Task: estimate the PBEsol ΔSCF on HSE06 geometries result for a Ga atom (bonded to 3 N at 1.94 Å; 2.0 Å from the defect's centre; 3.5 Å into the Al0.25Ga0.75N from the interface at the N face (000-1) of GaN) at an N vacancy (charge +1; 4.1 Å into the Al0.25Ga0.75N from the interface at the N face (000-1) of GaN) in a stack of pseudomorphic Al0.25Ga0.75N on GaN(0001) (remark: atoms' shifts narrowly missed their lab check; one small model of the interface; the alloy is an ordered stand-in).
Answer: defect-induced shift in the Ga 2p binding energy of the same atom 0.47 eV, initial-state Ga 2p binding energy shift relative to the same atom in the defect-free structure 0.88 eV and ΔEB^final(Ga 2p), screening term only, vs. the same atom without the defect -0.41 eV

Q: What does r²SCAN ΔSCF give for a Ga atom (neighbours O at 1.82, 1.84, 1.85 and 1.86 Å; nearest metal Ga at 2.80 Å; 2.42 Å from the defect) at interstitial H (charge +1; as a hydroxyl; nearest metals Ga at 2.4 Å, Zn at 2.6 Å, Ga at 2.7 Å, Zn at 2.9 Å and Ga at 3.1 Å) in amorphous gallium-zinc oxide (1:1 Ga:Zn) (remark: not checked against measurements; a learned potential made the glass; without the cell's charged background, about 0.2 eV higher per unit of positive charge)?
A: The XPS chemical shift ΔEb of the Ga 2p level relative to its mean in the defect-free film is 0.09 eV.

Q: What does PBEsol ΔSCF on HSE06 geometries give for a Ga atom (bonded to 4 O at 1.82 to 1.90 Å; 3.2 Å from the defect's centre; 3.5 Å into the amorphous InGaZn4O7 from the interface) at an O vacancy with added N (charge +2; spin moment 1 μB; 0.6 Å into the amorphous InGaZn4O7 from the interface) in a stack of a-Al₂O₃-coated a-InGaZn₄O₇ (remark: atoms' shifts narrowly missed their lab check; one small model of the interface; the mean of any spin-split line; includes a wider rearrangement of the stack)?
A: The Ga 2p CLS vs. mean BE inside defect-free a-InGaZn₄O₇ is 0.42 eV.

Task: estimate the LAK ΔSCF on r²SCAN geometries result for a Ga atom (with a share of the trapped electrons; neighbours O at 1.87, 1.89 and 2.09 Å; nearest metal Zn at 2.47 Å; 1.49 Å from the defect) at an O vacancy (charge 0; the missing O was bonded to 1 In, 2 Ga and 1 Zn; nearest metals Ga at 1.5 Å, Zn at 1.7 Å, Ga at 2.3 Å, In at 2.3 Å and Ga at 3.5 Å) in In-Ga-Zn oxide (amorphous, 1:4:1 metal atomic ratio) (remark: not checked against measurements; a learned potential made the glass).
Answer: XPS chemical shift ΔEb of the Ga 2p level relative to its mean in the defect-free film -0.69 eV

Q: What does PBEsol ΔSCF on r²SCAN geometries give for a pair made of Ga-site Be and As-site N in ZB GaAs (charge -1, atom: Ga with 1 N at 2.06 Å and 3 As at 2.51 to 2.53 Å, 2.1 Å from the defect) (remark: such values missed their lab check, which had only other elements; one k-point can split like atoms by about 0.3 eV)?
A: The binding-energy shift of the Ga 2p photoemission peak from its position in the defect-free material is 0.05 eV.

Q: What does LAK ΔSCF on r²SCAN geometries give for a Ga atom (with a share of the trapped electrons; neighbours O at 1.89, 1.90 and 1.91 Å; nearest metal Zn at 2.59 Å; 1.6 Å from the defect) at an O vacancy with one H 2.5 Å away (charge -1; as H on metal; the missing O was bonded to 1 Ga and 3 Zn; the metals nearest to the vacant site are Ga at 1.6 Å, Zn at 1.6 Å, Zn at 1.7 Å, Zn at 2.5 Å and Ga at 3.2 Å) in amorphous gallium-zinc oxide (1:5 Ga:Zn) (remark: not checked against measurements; a learned potential made the glass; metals trap two of the electrons, and in HSE06 such forms are almost never as stable as charge +1; without the cell's charged background, about 0.2 eV higher per unit of positive charge)?
A: The XPS chemical shift ΔEb of the Ga 2p level relative to its mean in the defect-free film is -0.13 eV.

Q: What does PBEsol ΔSCF on r²SCAN geometries give for a pair made of Zr-site Ga and Zr-site Ge in m-ZrO₂ (charge -1, atom: Ga with 5 O at 1.92 to 2.07 Å, part of the defect) (remark: such values missed their lab check, which had only other elements)?
A: The Ga 2p core-level binding energy shift relative to substitutional Ga on the Zr site in charge state -1 is 0.03 eV.

Task: estimate the r²SCAN ΔSCF result for a Ga atom (with a share of the trapped electrons; neighbours O at 1.92, 1.95, 2.00 and 2.01 Å; nearest metal Ga at 2.53 Å; 1.65 Å from the defect) at an O vacancy (charge 0; the missing O was bonded to 3 Ga; nearest metals Ga at 1.5 Å, Ga at 1.6 Å, Ga at 2.3 Å, Ga at 3.4 Å and Ga at 3.4 Å) in amorphous gallium-zinc oxide (5:1 Ga:Zn) (remark: not checked against measurements; a learned potential made the glass).
Answer: XPS chemical shift ΔEb of the Ga 2p level relative to its mean in the defect-free film -0.56 eV

Q: What does HSE06 ΔSCF on r²SCAN geometries give for a Ga atom (neighbours O at 1.82, 1.83, 1.85 and 1.92 Å; nearest metal Ga at 2.84 Å) in In-Ga-Zn oxide (amorphous, 3:2:1 metal atomic ratio) (pristine, quenched model 7) (remark: not checked against measurements; a learned potential made the glass)?
A: The XPS chemical shift ΔEb of the Ga 2p level relative to its mean in the defect-free film is 0.15 eV.

Q: What does HSE06 ΔSCF on r²SCAN geometries give for a Ga atom (neighbours O at 1.80, 1.84, 1.86 and 1.94 Å; nearest metal In at 3.11 Å; 3.66 Å from the defect) at an O vacancy (charge +2; the missing O was bonded to 4 In; nearest metals In at 1.8 Å, In at 2.3 Å, In at 2.5 Å, In at 2.8 Å and Ga at 3.5 Å) in amorphous indium-gallium oxide (2:1 In:Ga) (remark: not checked against measurements; a learned potential made the glass; includes a lasting rearrangement of the glass; without the cell's charged background, about 0.2 eV higher per unit of positive charge)?
A: The XPS chemical shift ΔEb of the Ga 2p level relative to its mean in the defect-free film is 0.28 eV.

Task: estimate the LAK ΔSCF on r²SCAN geometries result for a Ga atom (with a share of the trapped electrons; neighbours O at 1.81, 1.84 and 1.87 Å; nearest metal In at 2.65 Å; 2.96 Å from the defect) at interstitial H (charge -1; as a hydroxyl; nearest metals Zn at 2.5 Å, Zn at 2.7 Å, Zn at 2.8 Å, Zn at 2.8 Å and Ga at 3.0 Å) in In-Ga-Zn oxide (amorphous, 1:1:4 metal atomic ratio) (remark: not checked against measurements; a learned potential made the glass; metals trap two of the electrons, and in HSE06 such forms are almost never as stable as charge +1; without the cell's charged background, about 0.2 eV higher per unit of positive charge).
Answer: XPS chemical shift ΔEb of the Ga 2p level relative to its mean in the defect-free film -0.05 eV

Q: What does HSE06 ΔSCF on r²SCAN geometries give for a Ga atom (with a share of the trapped electrons; neighbours O at 1.86, 1.99 and 2.04 Å; nearest metal Zn at 2.56 Å; 3.43 Å from the defect) at interstitial H (charge -1; as a hydroxyl; nearest metals Ga at 2.4 Å, Ga at 2.4 Å, Ga at 2.7 Å, Zn at 2.8 Å and Ga at 3.1 Å) in amorphous gallium-zinc oxide (2:1 Ga:Zn) (remark: not checked against measurements; a learned potential made the glass; metals trap two of the electrons; includes a lasting rearrangement of the glass; without the cell's charged background, about 0.2 eV higher per unit of positive charge)?
A: The XPS chemical shift ΔEb of the Ga 2p level relative to its mean in the defect-free film is -0.73 eV.

Q: What does r²SCAN ΔSCF give for a Ga atom (with a share of the trapped electrons; neighbours O at 1.86, 1.91 and 1.91 Å; nearest metal Ga at 2.41 Å; 1.0 Å from the defect) at an O vacancy with one H 2.2 Å away (charge -1; as H on metal; the missing O was bonded to 1 In and 2 Ga; the metals nearest to the vacant site are Ga at 1.0 Å, Ga at 1.8 Å, In at 2.7 Å, In at 3.0 Å and Zn at 3.4 Å) in In-Ga-Zn oxide (amorphous, 2:1:1 metal atomic ratio) (remark: not checked against measurements; a learned potential made the glass; metals trap two of the electrons, and in HSE06 such forms are almost never as stable as charge +1; without the cell's charged background, about 0.2 eV higher per unit of positive charge)?
A: The XPS chemical shift ΔEb of the Ga 2p level relative to its mean in the defect-free film is -0.51 eV.

Q: What does HSE06 ΔSCF on r²SCAN geometries give for a Ga atom (with a share of the trapped electrons; neighbours O at 1.86, 1.87 and 1.96 Å; nearest metal Zn at 2.46 Å; 1.39 Å from the defect) at an O vacancy (charge 0; the missing O was bonded to 1 Ga and 3 Zn; nearest metals Ga at 1.4 Å, Zn at 1.7 Å, Zn at 1.8 Å, Zn at 2.5 Å and Zn at 3.5 Å) in In-Ga-Zn oxide (amorphous, 1:3:6 metal atomic ratio) (remark: not checked against measurements; a learned potential made the glass)?
A: The XPS chemical shift ΔEb of the Ga 2p level relative to its mean in the defect-free film is -0.83 eV.

Q: What does r²SCAN ΔSCF give for Ga on Si's site next to interstitial F in 4H-SiC (P63mc) (4H polytype, charge 0, on the Si site with 4 C at 1.89 to 1.90 Å, atom: Ga with 1 F at 1.83 Å, 3 C at 1.91 to 1.96 Å and 1 Si at 2.64 Å, part of the defect) (remark: such values missed their lab check, which had only other elements)?
A: The Ga 2p core-level binding energy shift relative to substitutional Ga on the Si site in charge state -1 is 1.19 eV, the initial-state contribution to the Ga 2p core-level shift relative to substitutional Ga on the Si site in charge state -1 is 1.07 eV and the core-hole screening contribution to the Ga 2p binding-energy shift with respect to substitutional Ga_Si with charge -1 is 0.12 eV.

Q: What does HSE06 ΔSCF on r²SCAN geometries give for the nearest metal to an H on metal at an O vacancy holding one H (charge +1) in non-crystalline InGaZnO₄ formed by cooling at 3 kelvin per picosecond (remark: not checked against measurements; a learned potential made the glass; without the cell's charged background, about 0.2 eV higher per unit of positive charge; some sites include a lasting rearrangement of the glass)?
A: The Ga 2p XPS binding-energy shift from the element's average in the defect-free film (mean over 10 Ga-occupied sites) is 0.24 eV, the Ga 2p binding energy minus its mean value in the defect-free film (minimum over 10 Ga sites) is -0.06 eV and the highest gallium 2p binding-energy shift among the 10 sites occupied by gallium, with that element's mean in the defect-free film taken as zero is 0.69 eV.

Q: What does HSE06 ΔSCF on r²SCAN geometries give for a Ga atom (with a share of the trapped electrons; neighbours O at 1.94, 2.00, 2.01 and 2.20 Å; nearest metal Ga at 2.54 Å; 3.38 Å from the defect) at interstitial H (charge -1; as a hydroxyl; nearest metals Ga at 2.4 Å, Ga at 2.5 Å, Ga at 2.5 Å, Ga at 2.7 Å and Ga at 2.8 Å) in amorphous indium-gallium oxide (1:5 In:Ga) (remark: not checked against measurements; a learned potential made the glass; metals trap two of the electrons, and in HSE06 such forms are almost never as stable as charge +1; without the cell's charged background, about 0.2 eV higher per unit of positive charge)?
A: The XPS chemical shift ΔEb of the Ga 2p level relative to its mean in the defect-free film is -0.28 eV.

Q: What does PBEsol ΔSCF on HSE06 geometries give for a Ga atom (bonded to 1 F at 1.83 Å and 3 N at 1.92 to 1.93 Å; bonded to the added F; 1.1 Å into the Al0.25Ga0.75N from the interface at the Ga face (0001) of Al0.25Ga0.75N) at a Ga dangling bond (backed by three N) with added F (charge 0; 0.2 Å into the Al0.25Ga0.75N from the interface at the Ga face (0001) of Al0.25Ga0.75N) in a stack of Al2O3 on Al0.25Ga0.75N(0001) (remark: atoms' shifts narrowly missed their lab check; one small model of the interface; the glass has partly ordered)?
A: The defect-induced shift in the Ga 2p binding energy of the same atom is 0.65 eV, the initial-state Ga 2p binding energy shift relative to the same atom in the defect-free structure is 0.34 eV and the ΔEB^final(Ga 2p), screening term only, vs. the same atom without the defect is 0.31 eV.

Q: What does HSE06 ΔSCF on r²SCAN geometries give for a Ga atom (neighbours O at 1.87, 1.87 and 1.88 Å; H at 1.58 Å; nearest metal Ga at 3.04 Å; 1.58 Å from the defect) at an O vacancy holding one H (charge +1; as H on metal; the missing O was bonded to 2 Ga and 1 Zn; nearest metals Ga at 1.7 Å, Zn at 2.2 Å, Ga at 2.2 Å, Zn at 2.8 Å and Ga at 3.2 Å) in In-Ga-Zn oxide (amorphous, 2:3:1 metal atomic ratio) (remark: not checked against measurements; a learned potential made the glass; includes a lasting rearrangement of the glass; without the cell's charged background, about 0.2 eV higher per unit of positive charge)?
A: The XPS chemical shift ΔEb of the Ga 2p level relative to its mean in the defect-free film is 0.20 eV.

Task: estimate the r²SCAN ΔSCF result for P-site Ge in cubic GaP (charge -1, atom: Ga with 1 Ge at 2.37 Å and 3 P at 2.37 Å, 2.4 Å from the defect) (remark: such values missed their lab check, which had only other elements; one k-point can split like atoms by about 0.3 eV).
Answer: binding-energy shift of the Ga 2p photoemission peak from its position in the defect-free material -0.74 eV, initial-state Ga 2p binding-energy shift with respect to the pristine crystal -0.67 eV and ΔEB(Ga 2p) due to final-state effects (vs. the pristine host) -0.07 eV

Q: What does r²SCAN ΔSCF give for a Ga atom (neighbours O at 1.87, 1.87, 1.93, 1.93 and 2.09 Å; nearest metal Zn at 2.92 Å) in In-Ga-Zn oxide (amorphous, 3:1:1 metal atomic ratio) (pristine, quenched model 7) (remark: not checked against measurements; a learned potential made the glass)?
A: The XPS chemical shift ΔEb of the Ga 2p level relative to its mean in the defect-free film is -0.28 eV.

Q: What does LAK ΔSCF on r²SCAN geometries give for a Ga atom (with a share of the trapped electrons; neighbours O at 1.89, 1.93 and 1.94 Å; nearest metal Zn at 2.47 Å; 1.49 Å from the defect) at an O vacancy (charge 0; the missing O was bonded to 1 Ga and 2 Zn; nearest metals Ga at 1.5 Å, Zn at 1.5 Å, Zn at 2.1 Å, Ga at 3.2 Å and Zn at 3.4 Å) in amorphous gallium-zinc oxide (1:2 Ga:Zn) (remark: not checked against measurements; a learned potential made the glass)?
A: The XPS chemical shift ΔEb of the Ga 2p level relative to its mean in the defect-free film is -0.06 eV.

Q: What does r²SCAN ΔSCF give for a Ga atom (neighbours O at 1.85, 1.87, 1.92, 2.01 and 2.04 Å; nearest metal Ga at 2.78 Å) in non-crystalline Ga₂O₃ (pristine, quenched model 6) (remark: not checked against measurements; a learned potential made the glass)?
A: The XPS chemical shift ΔEb of the Ga 2p level relative to its mean in the defect-free film is -0.30 eV.

Q: What does PBEsol ΔSCF on HSE06 geometries give for a Ga atom (bonded to 5 O at 1.85 to 2.09 Å; 2.2 Å from the defect's centre; 3.2 Å into the amorphous InGaZnO4 from the interface) at interstitial H (charge +1; 1.0 Å into the amorphous InGaZnO4 from the interface) in a stack of a-HfO₂-coated a-InGaZnO₄ (remark: atoms' shifts narrowly missed their lab check; one small model of the interface)?
A: The Ga 2p CLS vs. mean BE inside defect-free a-InGaZnO₄ is 0.11 eV, the Ga 2p initial-state shift with respect to the average binding energy in the interior of the amorphous InGaZnO₄ without the defect is 0.02 eV and the final-state relaxation component of the gallium 2p photoemission shift from the average line inside the amorphous InGaZnO₄ before the defect is introduced is 0.09 eV.